First-principles data

When Zr2Si (dizirconium silicide) (space group I4/mcm) is calculated with r²SCAN, from the optical spectrum, the Drude plasma frequency is 3.60 eV.
We ran r²SCAN, from the optical spectrum on Mn3FeAl4 (space group P4/mmm) and found that its Drude plasma frequency is 3.66 eV.
When Ta2V2AuC3 (space group P6_3/mmc) is calculated with r²SCAN, from the optical spectrum, the Drude plasma frequency is 2.21 eV.
We ran r²SCAN, from the optical spectrum on Pt2Bi3Sb (space group P2_1) and found that its Drude plasma frequency is 2.86 eV.
When RuSn2 (space group I4/mcm) is calculated with r²SCAN, from the optical spectrum, the Drude plasma frequency is 5.53 eV.
We ran r²SCAN, from the optical spectrum on VFeAs2 (space group Pmc2_1) and found that its Drude plasma frequency is 1.07 eV.
We ran r²SCAN, from the optical spectrum on Fe7Ni3 (space group P4/mmm) and found that its Drude plasma frequency is 6.67 eV.
When PaC (space group Fm-3m) (wavelength: 555, thickness: 200) is calculated with PBEsol, from the optical spectrum, the Drude plasma frequency is 6.21 eV.
When A15 Nb3Ga (wavelength: 520, thickness: 10) is calculated with r²SCAN, from the optical spectrum, the Drude plasma frequency is 4.57 eV.
We ran r²SCAN, from the optical spectrum on V6MoMn (space group P4/mmm) and found that its Drude plasma frequency is 5.32 eV.
We ran r²SCAN, from the optical spectrum on Lu11Sn10 (space group I4/mmm) and found that its Drude plasma frequency is 1.67 eV.
We ran r²SCAN, from the optical spectrum on Nb3Mo2Ru (space group P-3m1) and found that its Drude plasma frequency is 6.02 eV.
When Y6IrSe5 (space group C2/m) is calculated with r²SCAN+rVV10, from the optical spectrum, the Drude plasma frequency is 2.10 eV.
When Zr5Sn4 (space group P63/mcm) is calculated with r²SCAN, from the optical spectrum, the Drude plasma frequency is 2.88 eV.
When Sc4Sb3Te (space group Cmmm) is calculated with r²SCAN+rVV10, from the optical spectrum, the Drude plasma frequency is 3.47 eV.
When Sc2BiAs (space group R-3m) is calculated with r²SCAN+rVV10, from the optical spectrum, the Drude plasma frequency is 2.89 eV.
We ran r²SCAN, from the optical spectrum on Pd3Bi2S2 (space group I2_13) and found that its Drude plasma frequency is 3.38 eV.
When Cr5B3 (space group I4/mcm) (wavelength: 430, thickness: 10) is calculated with r²SCAN, from the optical spectrum, the Drude plasma frequency is 4.58 eV.
We ran r²SCAN, from the optical spectrum on Sr2PdGa (space group R3m) and found that its Drude plasma frequency is 3.98 eV.
We ran r²SCAN, from the optical spectrum on TbAl2 (space group Fd-3m) and found that its Drude plasma frequency is 3.62 eV.
We ran r²SCAN+rVV10, from the optical spectrum on La4As3S (space group Cmmm) and found that its Drude plasma frequency is 3.33 eV.
We ran r²SCAN+rVV10, from the optical spectrum on CuS2 (copper disulphide) (space group Pnnm) and found that its Drude plasma frequency is 5.03 eV.
We ran r²SCAN, from the optical spectrum on HoFe2Si2 (space group I4/mmm) and found that its Drude plasma frequency is 4.00 eV.
We ran r²SCAN, from the optical spectrum on PrThPd6 (space group P4/mmm) and found that its Drude plasma frequency is 3.99 eV.